DFT results

PBEsol+DMFT predicts that a HfRhCoGa(110) slab (space group F-43m, cubic) (6.5 Å film) has a largest persistent d-electron local moment in the paramagnet of 0.230 μB, a largest unscreened (instantaneous) d-shell local moment of 1.448 μB and a mass enhancement factor of 1.216.
PBEsol+DMFT predicts that a N dopant on a C site in Fe2CoGaC (space group P2/m, monoclinic) (1 in 6) has a largest persistent d-electron local moment in the paramagnet of 1.089 μB and a largest unscreened (instantaneous) d-shell local moment of 2.025 μB.
PBEsol+DMFT gives a MnFe2Pt(100) slab (space group I4/mmm, tetragonal) (5.4 Å film) (remark: not the ground state) a largest persistent d-electron local moment in the paramagnet of 3.961 μB and a largest unscreened (instantaneous) d-shell local moment of 4.040 μB.
PBEsol+DMFT gives V3Ru2Fe2 (space group R-3m, rhombohedral) a largest persistent d-electron local moment in the paramagnet of 1.413 μB, a largest unscreened (instantaneous) d-shell local moment of 2.198 μB and a mass enhancement factor of 2.578.
PBEsol+DMFT predicts that an Y2Fe2CSn2(010) slab (space group C2/m, monoclinic) (4.1 Å film) has a largest persistent d-electron local moment in the paramagnet of 0.544 μB, a largest unscreened (instantaneous) d-shell local moment of 1.848 μB and a mass enhancement factor of 1.484.
PBEsol+DMFT gives ScRuIn (space group P-62m, hexagonal) a largest persistent d-electron local moment in the paramagnet of 0.091 μB, a largest unscreened (instantaneous) d-shell local moment of 1.468 μB and a mass enhancement factor of 1.083.
PBEsol+DMFT gives FeNi3P2 (space group C2/c) a largest persistent d-electron local moment in the paramagnet of 0.093 μB and a largest unscreened (instantaneous) d-shell local moment of 1.654 μB.
PBEsol+DMFT predicts that a Ru dopant on an Ir site in RbIrTe2 (space group R-3m, rhombohedral) (1 in 7) has a largest persistent d-electron local moment in the paramagnet of 0.141 μB and a largest unscreened (instantaneous) d-shell local moment of 1.272 μB.
PBEsol+DMFT gives MnHgSe2 (space group P63/mmc) a largest persistent d-electron local moment in the paramagnet of 3.127 μB and a largest unscreened (instantaneous) d-shell local moment of 3.369 μB.
PBEsol+DMFT predicts that Mo3PtSeS3Te4 (space group R3m, rhombohedral) has a largest persistent d-electron local moment in the paramagnet of 0.000 μB, a largest unscreened (instantaneous) d-shell local moment of 1.734 μB and a mass enhancement factor of 1.030.
PBEsol+DMFT predicts that AgCr4AlS8 (space group F-43m, cubic) (remark: not the ground state) has a largest persistent d-electron local moment in the paramagnet of 3.123 μB and a largest unscreened (instantaneous) d-shell local moment of 3.327 μB.
PBEsol+DMFT predicts that an Al dopant on a Fe site in ScMnFe4 (space group F-43m, cubic) (1 in 16) has a largest persistent d-electron local moment in the paramagnet of 3.700 μB and a largest unscreened (instantaneous) d-shell local moment of 3.827 μB.
PBEsol+DMFT predicts that Ti2CrIr (space group Fm-3m, cubic) has a largest persistent d-electron local moment in the paramagnet of 0.815 μB and a largest unscreened (instantaneous) d-shell local moment of 2.131 μB.
PBEsol+DMFT gives an In dopant on a Zn site in AgZn2MnS4 (space group I-42m, tetragonal) (1 in 8) a largest persistent d-electron local moment in the paramagnet of 4.291 μB and a largest unscreened (instantaneous) d-shell local moment of 4.370 μB.
PBEsol+DMFT predicts that Ba2RhPdGa (space group P4/nmm, tetragonal) has a largest persistent d-electron local moment in the paramagnet of 0.024 μB, a largest unscreened (instantaneous) d-shell local moment of 1.119 μB and a mass enhancement factor of 1.026.
PBEsol+DMFT predicts that a neutral As antisite on the Ni site in SrNi2As2O8 (space group R-3, rhombohedral) (52-atom cell) has a largest persistent d-electron local moment in the paramagnet of 1.880 μB and a largest unscreened (instantaneous) d-shell local moment of 1.916 μB.